Calculated properties

calcium subnitride in R-3m (wavelength: 1550, thickness: 10) was studied in GGA-PBEsol, where its a* (CIE 1976 L*a*b*) equals 1, its b* (yellowness/blueness) equals -5, its chroma √(a*² + b*²) equals 5, its total solar absorptance of a smooth, flat surface equals 68 %, its light transmittance τv of a layer of thickness 10 nm under daylight illumination equals 58 % and its width of the spectral range with hyperbolic behavior equals 0.85 eV.
B2 PdAl in Pm-3m (wavelength: 633, thickness: 10) was studied in GGA-PBEsol, where its a* (CIE 1976 L*a*b*) equals 43, its b* (yellowness/blueness) equals -2, its chroma √(a*² + b*²) equals 43, its total solar absorptance of a smooth, flat surface equals 27 %, its light transmittance τv of a layer of thickness 10 nm under daylight illumination equals 70 % and its width of the spectral range with hyperbolic behavior equals 0.00 eV.
Within GGA-PBEsol, Li9Cu5Si5 in I-4 (wavelength: 532, thickness: 10) is found to have an a* (CIE 1976 L*a*b*) of 2, a b* (yellowness/blueness) of 75, a chroma √(a*² + b*²) of 75, a total solar absorptance of a smooth, flat surface of 24 %, a light transmittance τv of a layer of thickness 10 nm under daylight illumination of 81 % and a width of the spectral range with hyperbolic behavior of 0.00 eV.
Within r²SCAN, BaSrCu2Si2 in P-3m1 (wavelength: 633, thickness: 10) is found to have an a* (CIE 1976 L*a*b*) of -6, a b* (yellowness/blueness) of 17, a chroma √(a*² + b*²) of 18, a total solar absorptance of a smooth, flat surface of 42 %, a light transmittance τv of a layer of thickness 10 nm under daylight illumination of 49 % and a width of the spectral range with hyperbolic behavior of 0.20 eV.